{"formula": "Si-site Zn at the (011) twin boundary in the C54 phase of TiSi2", "case": "most stable site, one solute atom per 1.13 nm², with a the shortest axis and c the longest", "xc": "r2SCAN", "r_min(Zn–Si) measured from the solute [angstrom]": 2.33, "r_min(Zn–Ti) measured from the solute [angstrom]": 2.54, "net atomic charge of the Zn solute (Bader) [e]": -0.24, "site volume of the Zn solute from Voronoi tessellation [Å3]": 14.4}
{"formula": "Mo-site Zn at the symmetric tilt grain boundary with (112) boundary plane and [1-10] tilt axis in C11b MoSi2", "case": "energetically preferred site, 0.82 nm² of boundary area per solute atom", "xc": "r2SCAN", "r_min(Zn–Si) measured from the solute [angstrom]": 2.53, "r_min(Zn–Mo) measured from the solute [angstrom]": 3.02, "site volume of the Zn solute from Voronoi tessellation [Å3]": 16.6}